Simulation summary

| crystal | symmetry | case | functional | remark | result |
|---|---|---|---|---|---|
| diamond cubic Si | Fd-3m | Pt on a lattice site paired with B on a lattice site (PtSi–BSi), charge +1, C3v symmetry, local vibrational mode: the only one, 2-fold degenerate | HSE06 at r2SCAN's lattice | - | harmonic wavenumber for a supercell of 64 lattice sites with single-k-point sampling 617 cm-1 |
| alpha-quartz SiO2 | P3_221 | C-on-Si substitution paired with a B-on-Si substitution (CSi–BSi), charge 0, C1 symmetry, local vibrational mode: the 2nd highest of 6 | RPBE at r2SCAN's lattice | its lab check passed, but had no case like this | harmonic wavenumber 1323 cm-1 |
| β-Si3N4(0001) surface terminated with 6.0 NH2 and 6.0 NH per nm² | - | band of the wag of NH2 bonded to two Si (one mode per cell) at the reacting site after the step N-H* + MoF6 → N-MoF5* + HF, cell area 1.5 nm² | PBEsol | such values missed their lab check in r2SCAN+rVV10; the product may have lower forms | harmonic wavenumber 1255 cm-1 |
| hydroxylated m-HfO2(-111) with 2.3 terminal and 2.3 bridging OH groups per nm² | - | band of the torsion of OH bonded to Hf (mixed with the Hf-O stretch of OH bonded to Hf; one mode per cell) at the reacting site before the step O-H* + SiMe3Cl → O-SiMe3* + HCl, cell area 1.3 nm² | PBEsol | such values missed their lab check in r2SCAN+rVV10 | harmonic wavenumber 537 cm-1 |